Calculations on ZnGaInO4 (R3m) (-4.5% strain along [11-20], no Poisson relaxation) with DFT-r2SCAN yield an E_strain of 21.09 meV/atom and a uniaxial stress (tension positive) of -13.34 GPa.

With DFT-PBEsol, we obtain for chalcopyrite MgSiAs2 (-3% (110) biaxial strain) an E_strain of 11.76 meV/atom and a mean biaxial stress (tension positive) of -2.545 GPa.

Calculations on RbCsTe (P4/nmm) (+3% (001) biaxial strain) with DFT-PBEsol yield an E_strain of 5.971 meV/atom and a mean biaxial stress (tension positive) of 0.600 GPa.

Calculations on wurtzite BP (ε_[11-20] = -0.8%, uniaxial) with PET-OMat-S (machine-learned potential) yield an E_strain of 0.912 meV/atom and a uniaxial stress (tension positive) of -3.051 GPa.

Calculations on L10 MnPt (ε_[001] = -1.6%, uniaxial) with DFT-HSE06 yield an E_strain of 1.228 meV/atom and a uniaxial stress (tension positive) of -1.352 GPa.

Calculations on LiBiS2 (R-3m) (+1.5% biaxial strain in the (0001) plane) with SevenNet-0 (machine-learned potential) yield an E_strain of 2.598 meV/atom and a mean biaxial stress (tension positive) of 1.267 GPa.

With r2SCAN+D3(BJ), we obtain for N (C2/c) (ε_[001] = -1%, uniaxial) an E_strain of 0.258 meV/atom and a uniaxial stress (tension positive) of -0.115 GPa.

With GFN1-xTB (tight binding), we obtain for AlGa4In2P7 (Imm2) (+2% strain along [100], no Poisson relaxation) an E_strain of 3.429 meV/atom and a uniaxial stress (tension positive) of 2.342 GPa.

With EAM (force field), we obtain for TiAu4 (I4/m) (-0.75% uniaxial strain along [100]) an E_strain of 0.128 meV/atom and a uniaxial stress (tension positive) of -0.328 GPa.

With GFN1-xTB (tight binding), we obtain for Ge3Si (Pmma) (-3% biaxial strain in the (010) plane) an E_strain of 16.99 meV/atom and a mean biaxial stress (tension positive) of -3.474 GPa.

Calculations on InSc3N4 (I4/mmm) (ε_[001] = -2%, uniaxial) with DFT-r2SCAN yield an E_strain of 4.889 meV/atom and a uniaxial stress (tension positive) of -6.608 GPa.

Calculations on RuPSe (P21/c) (+1.5% biaxial strain in the (001) plane) with DFT-r2SCAN yield an E_strain of 8.952 meV/atom and a mean biaxial stress (tension positive) of 5.653 GPa.

With PET-OMat-S (machine-learned potential), we obtain for SnGe2N4 (Imma) (+1% biaxial strain in the (010) plane) an E_strain of 3.116 meV/atom and a mean biaxial stress (tension positive) of 4.422 GPa.

Calculations on Cd2MgO3 (P-3m1) (+0.75% (0001) biaxial strain) with DFT-r2SCAN yield an E_strain of 0.942 meV/atom and a mean biaxial stress (tension positive) of 1.878 GPa.

With DFT-PBEsol, we obtain for ZnMg4O5 (R-3m) (+1.6% (0001) biaxial strain) an E_strain of 5.225 meV/atom and a mean biaxial stress (tension positive) of 5.725 GPa.

Calculations on AlIn3P2AsSb (P1) (+2% uniaxial strain along [010], other dimensions held) with MACE-MPA-0+D3(BJ) (machine-learned potential) yield an E_strain of 2.899 meV/atom and a uniaxial stress (tension positive) of 1.714 GPa.

With DFT (LDA), we obtain for SnMgO3 (P21/m) (ε_[010] = -2.4%, uniaxial) an E_strain of 5.490 meV/atom and a uniaxial stress (tension positive) of -5.594 GPa.

Calculations on Fr2WOCl5 (I4mm) (+3% biaxial strain in the (001) plane) with SG4 yield an E_strain of 1.954 meV/atom and a mean biaxial stress (tension positive) of 0.324 GPa.

With DFT-PBEsol, we obtain for Zn4CdSeTe4 (R3m) (-2.4% (10-10) biaxial strain) an E_strain of 9.088 meV/atom and a mean biaxial stress (tension positive) of -2.206 GPa.

With rigid-ion Morse (force field), we obtain for ilmenite-type TiNiO3 (ε_[0001] = -0.5%, uniaxial) (remark: not the ground state) an E_strain of 0.207 meV/atom and a uniaxial stress (tension positive) of -1.282 GPa.

Calculations on SnIn2AgAu2 (P-4m2) (-1.5% (001) biaxial strain) with HSE12s (remark: doubtful) yield an E_strain of 2.830 meV/atom.

Calculations on AlZnPS (R3m) (+2% (10-10) biaxial strain) with DFT-PBEsol yield an E_strain of 6.919 meV/atom and a mean biaxial stress (tension positive) of 2.954 GPa.

Calculations on HfSnO3 (R3m) (-4.5% (0001) biaxial strain) with DFT-PBEsol yield an E_strain of 54.28 meV/atom and a mean biaxial stress (tension positive) of -13.79 GPa.

Calculations on ZnMg2O3 (I4/mmm) (ε_[110] = -1.2%, uniaxial) with DFT-r2SCAN yield an E_strain of 1.063 meV/atom and a uniaxial stress (tension positive) of -2.939 GPa.

Calculations on AgK2Sb (Cmcm) (-2.25% strain along [100], no Poisson relaxation) with PET-OMat-S+D3(BJ) (machine-learned potential) yield an E_strain of 2.225 meV/atom and a uniaxial stress (tension positive) of -0.991 GPa.

Calculations on GaIn2Te2Se (P-3m1) (+1.5% (11-20) biaxial strain) with HSEsol yield an E_strain of 2.899 meV/atom and a mean biaxial stress (tension positive) of 1.255 GPa.

With TM, we obtain for B4P2AsSb (P-4m2) (ε_[001] = -3%, uniaxial) an E_strain of 9.390 meV/atom and a uniaxial stress (tension positive) of -7.283 GPa.

With DFT-PBEsol, we obtain for LaCaNaF6 (P3) (-1% (0001) biaxial strain) an E_strain of 1.037 meV/atom and a mean biaxial stress (tension positive) of -1.278 GPa.

With MACE-MPA-0 (machine-learned potential), we obtain for zinc-blende AlAs (F-43m) (-1% biaxial strain in the (111) plane) an E_strain of 2.461 meV/atom and a mean biaxial stress (tension positive) of -1.703 GPa.

Calculations on TiO2 (Pna21) (ε_[010] = -2%, uniaxial) with DFT-PBEsol yield an E_strain of 1.042 meV/atom and a uniaxial stress (tension positive) of -0.676 GPa.

With MACE-MPA-0 (machine-learned potential), we obtain for ZnNiRuY2 (Imm2) (+2% (001) biaxial strain) an E_strain of 6.063 meV/atom and a mean biaxial stress (tension positive) of 2.413 GPa.

Calculations on Ca4N2ClI (R-3m) (+2.4% (11-20) biaxial strain) with DFT-r2SCAN yield an E_strain of 9.083 meV/atom and a mean biaxial stress (tension positive) of 2.784 GPa.